Task: estimate the PBE result for YInSc4Ga2N8 (#21).
Answer: ρ_calc 5.585 g/cc, average nearest-neighbor distance 2.219 Å, unit-cell parameter a 6.471 Å, unit cell dimension b 9.014 Å, c-axis lattice parameter 6.474 Å and average bond length from Y to its 6 closest atoms 2.310 Å

Q: What does PBEsol give for Li9P2N (#166)?
A: The ρ_calc is 1.177 g/cc, the average nearest-neighbor distance is 2.183 Å, the unit-cell parameter a is 7.134 Å, the c-axis lattice parameter is 13.29 Å, the average bond length from N to its 8 closest atoms is 2.153 Å and the average bond length from P to its 8 closest atoms is 2.435 Å.

Q: What does PBEsol give for Ge2Sb2SeSTe3 (Cm)?
A: The ρ_calc is 5.842 g/cc, the average nearest-neighbor distance is 2.695 Å, the unit-cell parameter a is 13.08 Å, the unit cell dimension b is 5.784 Å, the c-axis lattice parameter is 9.309 Å and the β angle of the conventional unit cell is 134.6 deg.

Task: estimate the PBEsol result for L10 CuNi.
Answer: ρ_calc 9.416 g/cc, average nearest-neighbor distance 2.465 Å, average bond length from Ni to its 12 closest atoms 2.480 Å and average bond length from Cu to its 12 closest atoms 2.480 Å